Calculated properties

| Crystal | Symmetry | System | Method | Result |
|---|---|---|---|---|
| SrAg2Se2 | I41/amd | - | DFT-HSE06 | calculated lowest direct bandgap 2.68 eV |
| Zn2Ga3Ge5 | P-3m1 | - | DFT-PBEsol | calculated density 5.58 g/cm³; DOS at EF 0.14 per eV per atom |
| cubic As2Te3 | I213 | - | DFT-r2SCAN | shear modulus μ 1 GPa; elastic modulus (E) 1 GPa |
| rhombohedral Co3AlTiO8 | R-3m | - | DFT-HSE06 | Young's modulus calculated with HSE06 294 GPa; HSE06 shear modulus G 119 GPa; Heyd–Scuseria–Ernzerhof (HSE06) bulk modulus B 187 GPa; ratio of Young's modulus to density 56.6 GPa cm³/g |
| monoclinic SnGeO | C2/m | - | r2SCAN+rVV10 | E_form -0.90 eV/atom |
| tetragonal BaCu2O3 | P43212 | - | r2SCAN+U | calculated density 6.25 g/cm³; E_hull (compound itself excluded from the hull) 27 meV/atom |
| monoclinic Zn3O2(CO3) | C2 | no spin | r2SCAN+rVV10 | calculated density 5.18 g/cm³; atomisation energy per atom 4.54 eV/atom |
| rhombohedral Sr3ScTiO6 | R-3c | - | r2SCANh | calculated bandgap 1.52 eV |
| monoclinic VPdAu3 | Cm | - | DFT-r2SCAN | E_form -0.18 eV/atom |
| monoclinic LaNbO3 | P21 | - | r2SCAN+rVV10 | E_form -3.29 eV/atom |
| orthorhombic ScInN | Pmmn | - | DFT-r2SCAN | volume per atom 16.6 Å^3/atom |
| trigonal SnGeC | P-3m1 | - | DFT-r2SCAN | E_form 0.45 eV/atom |